* TiAlNb₂C₄(010) surface (C2/m), 7.7 Å film: r²SCAN workfunction 4.2 eV
* TaMoNiAl(110) surface (F4̄3m), 6.5 Å film: r²SCAN workfunction 4.5 eV
* PdZn₃(100) surface (I4/mmm), 7.5 Å film: HSE06 workfunction 4.2 eV
* TaPtS2Se2, Cl substituting for Se (next to 2 Pt and 1 Ta) in a sheet, 6.25% Cl: SOGGA workfunction 4.8 eV
* PtGeTe(001) surface (P2₁3), 12.5 Å film: r²SCAN workfunction 4.8 eV
* ZrCu₂Si₂(100) surface (I4/mmm), 9.3 Å film: HSE06 workfunction 4.8 eV
* Ta₇Ir₆(101̄1) surface (R3̄m), 13.4 Å film: r²SCAN workfunction 4.5 eV
* Pd6Cu2Ge (C2/m), (100) surface, 8.0 Å film: HISS workfunction 4.6 eV
* LaZn3Si (I4mm), (100) surface, 4.2 Å film: vdW-DF2 workfunction 3.2 eV
* La2Cu2O5 (Pbam), (010) surface, 15.6 Å film: r²SCAN+D3(BJ) workfunction 4.0 eV
* Au₂In₆Sn(101̄0) surface (P3̄m1), 8.0 Å film: PBEsol workfunction 4.1 eV
* La₅IrGa₂(100) surface (Pbam), 11.9 Å film: HSE06 workfunction 2.5 eV
* VP₄, (001) surface slab, about 8 Å thick, with As for the outermost P: PBEsol workfunction 5.0 eV
* WMoAl₂(110) surface (P4mm), 4.6 Å film: HSE06 workfunction 4.5 eV
* rutile-type WO₂(101) surface, 9.4 Å film: r²SCAN+SOC workfunction 3.9 eV; vs experimental value: WO2 (P21/c): work function = 4.95 eV
* CaHgSn(101̄0) surface (P6₃mc), 16.6 Å film: PBEsol workfunction 4.2 eV
* IrCoGe4 (P4/mmm), (101) surface, 10.0 Å film: PBEsol workfunction 4.8 eV
* Ca₇Pd₂Au₂(010) surface (Imm2), 7.6 Å film: PBEsol workfunction 3.1 eV
* TiIr8 (I4/mmm), (110) surface, 5.7 Å film: PBEsol workfunction 5.3 eV
* MgAg₈Sn₂(110) surface (C2/m), 3.9 Å film: r²SCAN+rVV10 workfunction 4.5 eV
* Ca₃Ag₃As₂Sb(101̄0) surface (P6̄2m), 12.5 Å film: r²SCAN workfunction 2.2 eV
* Cu₂ZnAl₂(100) surface (Pmmn), 6.1 Å film: r²SCAN+rVV10 (remark: doubtful) workfunction 4.6 eV
* Fe₂NiB(100) surface (Pnma), 7.9 Å film: TASK workfunction 3.9 eV
* TiMoC(112̄0) surface (R3m), 7.5 Å film: HSE06 workfunction 3.3 eV